Computed values

- Sn4BiSb5 in I4/mmm: r2SCAN+rVV10 ρλ along the worst axis 11.8 ×10⁻¹⁶ Ω m²
- CaLaPd in P21/c: r2SCAN meta-GGA ρλ along the worst axis 29.0 ×10⁻¹⁶ Ω m²
- SrAu3Sn in I4mm: r2SCAN meta-GGA ρλ along the worst axis 22.6 ×10⁻¹⁶ Ω m²
- YScAl2 in P4/mmm: r2SCAN meta-GGA ρλ along the worst axis 21.8 ×10⁻¹⁶ Ω m²